Computed values

Q: What does r²SCAN-D4//ωB97X-D3(BJ) give for the gas-phase formation of Ru(OOH)Cl3 and HCl from RuCl4 and H2O2 by protonolysis (remark: the same calculation in ωB97M-V missed its lab check on activation energies; a ground state's spin is unsure; spin-contaminated; part of the path wasn't followed, so the barrier may be higher)?
A: The activation enthalpy at 298 K (from separated reactants, singlet path) is -12.3 kJ/mol.

Task: estimate the LAK on r²SCAN geometries result for an O atom (bonded to 2 Ga and 2 Zn; 3.02 Å from the defect) at an O vacancy with one H 2.4 Å away (charge -1; as H on metal; the missing O was bonded to 1 Ga and 2 Zn; the metals nearest to the vacant site are Ga at 1.4 Å, Zn at 1.6 Å, Zn at 1.7 Å, Ga at 3.3 Å and Ga at 3.4 Å) in a-Ga-Zn-O (cation ratio Ga:Zn = 1:1) (remark: such values missed their lab check; a learned potential made the glass; metals trap two of the electrons).
Answer: quadrupole coupling C_Q of ¹⁷O -3.24 MHz

Q: What does rev-vdW-DF2 give for SiCl4 on Si-terminated Mo3Si(110) with 11.8 N atoms per nm² preadsorbed (cell cross-section 1.35 nm^2) (remark: this method missed its lab check on clean surfaces; the surface itself rearranges; the layer rearranges into a lower form than its reference; may include a further rebuilding of the surface)?
A: The adsorption energy (negative if bound) is -0.50 eV and the change in adsorption energy from the clean surface (positive if weaker) is -0.07 eV.

Q: What does DFT (r2SCAN) give for molybdenum on an aluminum site at an antiphase domain boundary lying on (110) in AlIr (#221) (fault vector 1/2[1-11], slid laterally off the ideal configuration) (remark: not checked against measurements; the guest's magnetic state differs between sites)?
A: The segregation energy (on the site nearest the fault plane, negative if bound) is -1.150 eV.

Task: estimate the DFT (r2SCAN) result for an O atom (bonded to 3 In and 1 Zn; 2.50 Å from the defect) at an O vacancy with one H 2.0 Å away (charge -1; as H on metal; the missing O was bonded to 1 In, 1 Ga and 1 Zn; the metals nearest to the vacant site are Zn at 1.6 Å, Ga at 1.7 Å, In at 2.3 Å, Zn at 3.4 Å and In at 3.4 Å) in amorphous In-Ga-Zn oxide (In:Ga:Zn = 5:1:6) (remark: not checked against measurements; a learned potential made the glass; it may ionize in a larger cell; metals trap two of the electrons, and in HSE06 such forms are almost never as stable as charge +1; without the cell's charged background, about 0.2 eV higher per unit of positive charge; with the core hole its sign may differ).
Answer: initial-state O 1s binding-energy shift (relative to its element's mean in the defect-free film) -0.32 eV and initial-state O 1s binding-energy shift (relative to the same atom without the defect) -0.29 eV

Task: estimate the rev-vdW-DF2 result for Bi_5 cluster on the clean GaAs(110) surface (most stable structure located, not reacted with the substrate) (remark: the same calculation in r2SCAN+rVV10 missed its lab check).
Answer: binding energy per atom against isolated adatoms (positive if bound) 0.67 eV, energy to detach one atom as an isolated adatom 0.35 eV, binding energy per atom against free atoms (positive if bound) 2.72 eV and energy to split into adsorbed clusters of 3 and 2 atoms 1.43 eV

Q: What does DFT (r2SCAN) give for the Cl_Mo–S_Mo defect pair in Mo (#229) (supercell size 108 sites, actual separation 4.49 Å, lattice-site separation 4.46 Å, 1 shared neighboring host atom)?
A: The shortest S-Mo distance is 2.56 Å and the displacement of S off the lattice site is 0.24 Å.

Q: What does RPBE at r²SCAN's lattice give for a vacancy of N next to interstitial H in BN (F-43m) (charge 0, C3v symmetry)?
A: The bond length H-B (at the defect) is 1.112 Å.

Task: estimate the DFT (PBEsol) result for the band of the skeletal bend at CH bonded to two C and Hf (the lower in wavenumber of 2 such; 4 modes per cell) at the reacting site before the step O-Hf(C5H5)2Cl* + H2O → O-Hf(C5H5)2(OH)* + HCl (earlier: HfCp2Cl2 binds at O-H and loses Cl as HCl) on α-cristobalite SiO2(101) with 4.9 single silanols per nm² (1.6 nm² cell) (remark: not checked against measurements; rough, from few k-points).
Answer: infrared intensity (per cell, summed over both in-plane directions) 16 km/mol

Task: estimate the r²SCAN on HSE06 geometries result for Rh on Ti's site in rutile TiO2 (P42/mnm) (charge 0, spin 1/2, about C2h symmetry, nucleus: O with 2 Ti at 1.93 to 1.98 Å and 1 Rh at 1.98 Å, 1.98 Å from the atom with the most spin, mean of 2 alike).
Answer: quadrupole coupling eQVzz/h of ¹⁷O -4.69 MHz and net spin on the atom (in its Voronoi cell) 0.053 electrons

Task: estimate the transition-state theory on r²SCAN+rVV10 result for the reaction NH2* → NH* + H* (ligand's decomposition on a metal; following NH3 → NH2* + H) on unpassivated Pt(111) surface (periodic surface cell, 1.07 nm²) (remark: not checked against measurements; its electronic state is in doubt).
Answer: log10 of the rate constant of crossing the barrier in s⁻¹ (100 °C) -0.8, log10 of the rate constant of crossing the barrier in s⁻¹ (200 °C) 2.2, log10 of the rate constant of crossing the barrier in s⁻¹ (300 °C) 4.1 and log10 of the rate constant of crossing the barrier in s⁻¹ (400 °C) 5.5

Task: estimate the DFT (r2SCAN) result for a freestanding [0001]-oriented nanowire, 1.59 nm in diameter, of WC (#187) (longitudinal transport at 300 K, one 54-atom W27C27 unit per period) (remark: not checked against measurements; magnetic here, unlike the bulk, perhaps spuriously; functionals differ widely on its moments).
Answer: ballistic conductance 11.1 G₀, ballistic conductance per cross-sectional area 0.431 ×10¹⁵ S/m², ratio to the bulk's ballistic conductance per area 1.95, ratio to the bulk's conductivity (at the same constant relaxation time) 1.26 and share of the ballistic conductance in the majority spin channel 52 %

Task: estimate the hybrid DFT (HSE06) result for Rh on Al's site in InAl3As4 (P-43m) (an ordered alloy).
Answer: zero phonon line (electron capture at charge +1) 1.66 eV, relaxation energy (electron capture at charge +1) 0.14 eV, mean phonon energy (electron capture at charge +1) 28 meV, lower bound on the Huang Rhys factor (electron capture at charge +1) 4.9, classical barrier to nonradiative capture (electron capture at charge +1) 4.25 eV and emission peak if radiative (electron capture at charge +1) 1.53 eV

Q: What does DFT (r2SCAN) give for an indium–phosphorus defect pair (InCd–PTe) in CdTe (charge 0, C3v symmetry, local vibrational mode: the 2nd highest of 2, 2-fold degenerate)?
A: The share of the mode's kinetic energy (on the defect's P) is 0.89, the share of the mode's kinetic energy (on a Cd 2.55 Å from the defect's P, the highest in share of 3 such) is 0.04, the share of the mode's kinetic energy (on a Cd 2.55 Å from the defect's P, the 2nd highest in share of 3 such) is 0.04 and the share of the mode's kinetic energy (on a Cd 2.55 Å from the defect's P, the 3rd highest in share of 3 such) is 0.04.

Q: What does ωB97X-D3(BJ) give for the transition state of the gas-phase ligand exchange Co(acac)2 + BCl3 → Co(acac)Cl + BCl2OC(CH3)(CHC(CH3)(O)) (quartet path, step 1 of 2; acac: acetylacetonate)?
A: The Co-O distance (bond that the reaction breaks) is 1.96 Å, the Co-O Mayer bond order (bond that the reaction breaks) is 0.91, the B-Cl distance (bond that the reaction breaks) is 1.75 Å, the B-Cl Mayer bond order (bond that the reaction breaks) is 1.26, the Co-Cl distance (bond that the reaction forms) is 3.12 Å and the Co-Cl Mayer bond order (bond that the reaction forms) is 0.07.

Q: What does HSE06-D3(BJ) on r²SCAN+rVV10 geometries give for one HF molecule on free-standing graphene with a four-atom hole (one C and its three neighbours) (remark: r2SCAN+rVV10 missed its lab check on the few such cases measured)?
A: The adsorption energy (in its physisorption well, negative if bound) is -0.164 eV.

Task: estimate the HSE06 at r²SCAN's lattice result for Al on Ga's site next to interstitial N in wurtzite GaN (P63mc) (charge +3, C3v symmetry, local vibrational mode: the highest of 6, mainly a stretch of N-N).
Answer: harmonic wavenumber (72-site cell, one k-point) 2354 cm-1

Task: estimate the ωB97M-V/SMD//B3LYP-D4 with 12 explicit outer waters result for the reaction [Mn(H2O)6]³⁺ + C6H5O7³⁻ = [Mn(C6H5O7)(H2O)3] + 3 H2O in water (ligand, in any protonation state: citrate) (remark: this method missed its lab check; the method's mean absolute error on like measurements is 2.5 log units).
Answer: log10 of the binding constant at 25 °C 22.2 and standard Gibbs energy of reaction at 25 °C -126.5 kJ/mol

Q: What does DFT (PBEsol) give for a single Nb adatom at a square-microfacet (A-type) step on the Ir(111) surface (remark: the same calculation in r2SCAN+rVV10 missed its lab check on metal adatoms)?
A: The adsorption energy at the step's foot, from the free atom (negative if bound) is -9.368 eV.

Task: estimate the r²SCAN+rVV10 result for Pca21 HfO2 with Se replacing 3.12% of the anions (σ = 0, Hf32O62Se2 supercell).
Answer: effective coordination number of Hf 6.6, mean bond length of Hf 2.139 Å, effective coordination number of O 3.4, mean bond length of O 2.136 Å, effective coordination number of Se 3.8 and mean bond length of Se 2.577 Å

Task: estimate the DFT (r2SCAN) result for O_P at the In core of the 90° Shockley partial dislocation in InP (#216) (Burgers vector 1/6⟨112⟩, line along ⟨110⟩, glide plane (111), core structure: glide set, with the double-period reconstruction, one defect per 16.7 Å of line) (remark: this method missed its lab check in Si; includes the potential of a charged line, which depends on the cell).
Answer: binding energy to the dislocation (positive if they attract, Fermi level 0.54 eV above the valence band) 0.96 eV and binding energy to the dislocation (positive if they attract, Fermi level 1.03 eV above the valence band) 0.80 eV

Q: What does LC-ωPBE-D3(BJ)/SMD//B3LYP-D4 give for the aqueous cleavage of the Si-B bond of SiH2(OH)-BH3⁻ (a cluster model of boron-doped silicon) by F⁻ with NH4⁺ (1 M pre-complexed etchant, +3 explicit H2O, direct reaction, no adduct formed) (remark: this method missed its lab check)?
A: The Gibbs energy barrier at 25 °C (largest rise from the reactants or any minimum reached first) is 126.2 kJ/mol and the log10 of the Eyring rate per bond in s⁻¹ (25 °C, 1 mol/L of preassociated etchant) is -9.3.

Q: What does r²SCAN on HSE06 geometries give for a lithium–sodium defect pair (LiMg–NaMg) in MgO (charge -1, spin 1/2, about Cs symmetry, nucleus: O with 6 Mg at 2.11 to 2.17 Å, 2.7 Å from the atom with the most spin) (remark: HSE06, which gave the structure, may spread the hole too far)?
A: The quadrupole coupling eQVzz/h of ¹⁷O is -2.43 MHz and the net spin on the atom (in its Voronoi cell) is 0.136 electrons.

Task: estimate the r²SCAN on HSE06 geometries result for a boron–carbon defect pair (BSi–CSi) in 4H-SiC (4H polytype, charge 0, spin 1/2, on the quasi-cubic site of Si and the quasi-cubic site of Si, about C1 symmetry, nucleus: Si with 4 C at 1.86 to 1.92 Å, 1.92 Å from the atom with the most spin) (remark: the isotropic part lacks core polarization).
Answer: isotropic ²⁹Si hyperfine coupling a 30.8 MHz and axial ²⁹Si hyperfine coupling b (A∥ = a + 2b) 1.45 MHz